{"formula": "Sc9Zr10N20", "sg": "R-3m", "case": "(0001) surface", "xc": "DFT-r2SCAN", "work function [eV]": 6.74}
{"formula": "MgSnF6", "sg": "P-31c", "xc": "r²SCAN+rVV10", "magnetic moment per atom [Bohr magnetons per atom]": 0.00}
{"formula": "TaW3B4 (001)", "sg": "Pmm2", "case": "slab: large", "xc": "DFT-r2SCAN", "H2O adsorption energy (r2SCAN) [eV]": -0.76, "NH3 adsorption energy (r2SCAN) [eV]": -1.23, "r2SCAN adsorption energy difference (H2O minus NH3) [eV]": 0.47}
{"formula": "Sn3WTe3Se2", "sg": "Pc", "xc": "HSE06+D3", "ρ [g/cm3]": 7.69, "energy above the convex hull of competing phases [meV/atom]": 59}
{"formula": "Li2NiO3", "sg": "Fddd", "case": "element: O", "xc": "r²SCAN+U", "E_f(V_O) at the surface [eV]": 0.34}
{"formula": "Cs8Sn7PoI8O48", "sg": "P3", "xc": "r²SCANh", "calculated energy band gap [eV]": 3.24}
{"formula": "Mg7Zn5O12", "sg": "P4/mmm", "xc": "DFT-r2SCAN", "formation enthalpy [eV/atom]": -2.38}
{"formula": "schafarzikite-type MnSb2O4", "experimental value": "density = 5.31 g/cm³ (Pb3O4 type, X-ray density)", "xc": "r²SCAN+U", "ρ [g/cm3]": 5.22, "energy above the convex hull of competing phases [meV/atom]": -34}
{"formula": "HfIr (131)", "sg": "Cmcm", "xc": "DFT-r2SCAN", "work function [eV]": 4.29}
{"formula": "SrCaHf2O6 (121)", "sg": "P2_1/m", "xc": "r²SCAN+rVV10", "surface energy γ [J m⁻²]": 1.60}
{"formula": "NiAl2HfO6", "sg": "R3", "xc": "r²SCAN+U", "magnetic moment per atom [Bohr magnetons per atom]": 0.00}
{"formula": "LiCd2In5As4Te4", "sg": "P-42_1m", "case": "neutral Cd monovacancy (V_Cd), Cd-rich", "xc": "DFT-r2SCAN", "E_f [eV]": 1.67}
{"formula": "Zr3Ti3BSb2", "sg": "P-62m", "xc": "DFT-r2SCAN", "bulk modulus K [GPa]": 130}
{"formula": "Nb7Tl2C6", "sg": "P-3m1", "xc": "DFT-r2SCAN", "V/N [Å³/atom]": 13.5}
{"formula": "Lu6WO12", "sg": "R-3", "case": "Li at an interstitial site (Li_i)", "xc": "r²SCAN, against HSE06's band edges", "donor level below the CBM [eV]": 0.95, "depth of the deepest CTL from the closest band edge [eV]": 0.95}
{"formula": "PbAu7TcSb7F48", "sg": "P1", "xc": "r²SCAN+rVV10", "formation enthalpy [eV/atom]": -2.04}
{"formula": "Sr2SnSe3", "sg": "C2/c", "xc": "DD-r²SCANH with spin-orbit coupling", "DD-r2SCANH minimum direct gap minus fundamental gap [eV]": 0.00}
{"formula": "AlMo3Si2(NH)2(OH)N6", "sg": "Cm", "xc": "r²SCAN+D4", "magnetic moment per atom [Bohr magnetons per atom]": 0.00}
{"formula": "Zn2(NH2)F3", "sg": "P222_1", "xc": "HSEsol", "calculated lowest direct bandgap [eV]": 5.22, "ρ [g/cm3]": 3.34, "energy above the convex hull of competing phases [meV/atom]": 48}
{"formula": "La7Ni8AuO16(O2)8", "sg": "P1", "xc": "r²SCAN+U", "magnetic moment per atom [Bohr magnetons per atom]": 0.00}
{"formula": "Ti3Sn (110)", "sg": "Fm-3m", "xc": "DFT-r2SCAN", "surface energy γ [J m⁻²]": 1.61}
{"formula": "P2O5", "sg": "P4_12_12", "experimental value": "P2O5 (hexagonal, R3c): cohesive energy = 4.9512 eV per atom (0 K); P2O5 (phase not stated): density = 2300 kg/m³, or 2.3 g/cm³ (298 K)", "xc": "DFT-r2SCAN", "ρ [g/cm3]": 3.37, "energy above the convex hull of competing phases [meV/atom]": 28, "cohesive energy [eV/atom]": 5.09}
{"formula": "ScZr2N3 (10-11)", "sg": "P6_3mc", "xc": "DFT-r2SCAN", "surface energy γ [J m⁻²]": 2.12}
{"formula": "LiSiAsTe", "sg": "Pca21", "xc": "DFT-r2SCAN", "ρ [g/cm3]": 3.92, "energy above the convex hull of competing phases [meV/atom]": 46, "cohesive energy [eV/atom]": 3.33}